Computed values

In2ZnSe2S2 (space group P1) by r2SCAN+rVV10 shifted to the HSE06 gap -> n(0) 2.49, high-frequency dielectric constant 6.20, real part of the complex refractive index at 589 nm 2.72, birefringence Δn at long wavelengths 0.038, optical birefringence at 589 nm 0.098, direct-transition absorption onset at α = 1 × 10⁴ cm⁻¹ 2.27 eV
RhZnF6 (space group R-3) by DFT-r2SCAN -> ΔE_hull 0.0 meV/atom, atomization energy per atom 3.57 eV atom⁻¹, mass density 4.79 g/cm³
AlNaRb2P2 (space group Ibam) by r2SCAN+rVV10 -> electron effective mass along the b axis 0.23 mₑ, me*[100] 0.24 mₑ, electron effective mass me* along the c direction 0.25 mₑ
AuY6P2Se3 (space group C2/m) by DFT-r2SCAN -> intensity reflection coefficient at 450 nm 24 %, intensity reflection coefficient at 550 nm 21 %, intensity reflection coefficient at 633 nm 28 %, intensity reflection coefficient at 650 nm 31 %
Zn5SrBa (space group Pnma) by DFT-r2SCAN -> ΔHf -0.2 eV atom⁻¹
Sr3Si5 (space group Fdd2) by DFT-r2SCAN -> Si–Si nearest-neighbor distance 2.36 Å, nearest-neighbour Sr–Si distance 3.19 Å
lead sulphide (space group P6_3/m) by r2SCAN+rVV10 -> ΔE_hull 131 meV/atom, atomization energy per atom 3.63 eV atom⁻¹, mass density 6.77 g/cm³, formation energy E_f calculated with spin–orbit coupling (SOC) -0.437 eV atom⁻¹ [experimental value: PbS (Fm-3m): cohesive energy 574.2 kJ/mol, or 2.976 eV per atom (298.15 K, atomisation enthalpy at 298 K), formation enthalpy -100.4 kJ/mol (298 K); PbS (cubic, Fm-3m): density 7500 kg/m³ (299 K)]
NaLa2SbO6 (space group R-3) by DFT-r2SCAN -> mean net atomic charge of Na from Bader analysis 0.87 e, mean net atomic charge of La from Bader analysis 2.16 e, mean net atomic charge of Sb from Bader analysis 3.03 e, mean net atomic charge of O from Bader analysis -1.37 e
trigonal Bi2Ge2Te5 by r2SCAN+rVV10 -> VB1–VB2 splitting 0.19 eV
Cs2RbAgCl4 (space group Cmcm) by DFT-HSE06 -> computed Eg (direct) 4.57 eV, bandgap calculated with spin–orbit coupling (SOC) 4.54 eV
Sn2LiSeS3 (space group R-3m) by DFT-r2SCAN -> bare plasma frequency ωpl 2.50 eV, RMS Fermi velocity 4.00 ×10⁵ m/s, ρ·λ 33.0 ×10⁻¹⁶ Ω m², min. plasma freq. 2.42 eV, highest plasma frequency ωp in any direction 2.67 eV, resistivity scaling figure of merit ρλ for the best axis 26.7 ×10⁻¹⁶ Ω m²
Pd6ScSi4 (space group P-6m2) by DFT-r2SCAN -> absorptive part of the interband relative permittivity at 3 eV 14, absorptive part of the interband relative permittivity at 5 eV 7.8